Calculated properties

HfTi3MoTe10 (space group #156) was studied in LDA (remark: doubtful: it includes the strain energy of another functional's geometry), where its formation energy equals -0.6 eV/atom. MoAs2 (space group C2/m) (+2% biaxial strain in the (010) plane) was studied in LDA, where its density of states within about 0.2 eV of the Fermi level equals 0.405 states/eV per atom. Within WC, Pt7Co (space group #139) (remark: not the ground state) is found to have a net magnetic moment of 0.0 μB/atom. Ca3In2O6 (space group #139) (with the lattice vectors of Sr3In2O6) was studied in HSE06, where its theoretical band gap equals 2.1 eV. CsHg2InTe4 (space group #23) was studied in LDA, where its theoretical band gap equals 1.2 eV. Within GLLB-SC, SnMg2F6 (space group P-62m) (-1% uniaxial strain along [0001]) is found to have a theoretical band gap of 6.4 eV. Within PBEsol, ReFe2Si3 (space group #65) is found to have a bulk modulus of 190 GPa. NbZn2In (space group #123) was studied in PBEsol, where its volume equals 16 Å³/atom. CaPbTl2Se2Cl2 (space group R3m) was studied in r2SCAN+rVV10, where its formation energy equals -1.3 eV/atom. Sr3Mg2P4 (space group #12) ((100)-plane biaxial strain: +2%) was studied in PET-OMat-S (machine-learned potential), where its volume equals 25 Å³/atom. Hf5Ga6 (space group Cmmm) (on the lattice of Ti5Ga6) was studied in r2SCAN, where its mean distance to the nearest neighbour equals 2.564 Å and its mean distance from the Hf site to its first shell of neighbours equals 2.911 Å. Within BEEF-vdW, RuCo7 (space group #187) is found to have a density of states within about 0.2 eV of the Fermi level of 1.227 states/eV per atom, a spin polarisation near the Fermi level of -19.86 % and a largest spin moment on one atom of 1.792 μB. In7P4As3 (space group #160) (ordered, space group R3m, 43% unlike pairs) was studied in MS0, where its theoretical smallest direct gap equals 0.436 eV. Within r2SCAN, Sc4CoPt3 (space group #25) (with the lattice vectors of Sc4CoNi3) is found to have a density of states within about 0.2 eV of the Fermi level of 0.731 states/eV per atom. Fe2Rh5Pt (space group #139) was studied in PET-OMat-S (machine-learned potential), where its volume equals 13 Å³/atom. Within SevenNet-0 (machine-learned potential), Zr4TiZn5 (space group #123) (remark: without LO-TO splitting) is found to have a highest zone-center phonon frequency of 186 cm-1. Within PBEsol, Y3CoZn2 (space group #123) (external pressure of 2 GPa) is found to have a volume of 20 Å³/atom. Within PET-OMat-S (machine-learned potential), Ta3Pd (space group #65) (external pressure of 4 GPa) is found to have a volume of 17 Å³/atom. La3TiO4Cl5 (space group #62) was studied in r2SCAN, where its volume equals 19 Å³/atom. La2AsSb (space group #123) was studied in PBEsol, where its energy relative to the R-3m order equals 34.34 meV/atom. Within rMS-RPBEl, LaNiBi (space group #194) is found to have a formation energy of -0.7 eV/atom. LaAuPb (space group #186) (+2.25% shear, axes [1-100] and [0001]) was studied in PBEsol, where its lowest optical phonon at the zone centre (negative if imaginary) equals 54.93 cm⁻¹. Within SevenNet-0 (machine-learned potential), VMnAl2 (space group #123) ((001)-plane biaxial strain: -3%) is found to have an energy relative to the unstrained cell of 10.60 meV/atom and a mean in-plane stress, positive in tension of -4.407 GPa. UIr3B2 (space group P6/mmm) was studied in LDA, where its theoretical band gap equals 0.0 eV. Measurements on UIr3B2 (phase not stated) find a band gap of 0 eV (a metal, no gap). ZrPt2Se6 (space group C2/m) (+1.2% biaxial strain in the (001) plane) was studied in PBEsol0, where its theoretical band gap equals 1.6 eV. Within SCAN0, LiPbBr3 (space group #221) is found to have a volume of 40 Å³/atom. Within r2SCAN+D3(BJ), Hf6SnBi2 (space group P-62m) is found to have a density of states within about 0.2 eV of the Fermi level of 0.361 states/eV per atom. Within r2SCAN, Mg2AgGaTe3Se (space group #8) (ordered, space group Cm, 50% unlike pairs) is found to have a formation energy of -0.7 eV/atom. LaFCl2 (space group R3m) (+1% uniaxial strain along [1-100]) was studied in PBEsol+D3 (remark: doubtful: it relaxed to a cell whose proportions differ from the given one's by over 8%), where its mean electron effective mass equals 7.89 m_e. KVCl6 (space group #216) (-1% axial strain in the [111] direction) was studied in r2SCAN (remark: doubtful), where its mean electron effective mass equals 1.88 m_e. GaB4P5 (space group #160) ((0001)-plane biaxial strain: -0.5%) was studied in r2SCAN, where its density of states within about 0.2 eV of the Fermi level equals 0.077 states/eV per atom, its energy relative to the unstrained cell equals 0.789 meV/atom and its mean in-plane stress, positive in tension equals -1.669 GPa. Within MACE-MPA-0 (machine-learned potential), NbVN (space group #129) is found to have a bulk modulus of 262 GPa.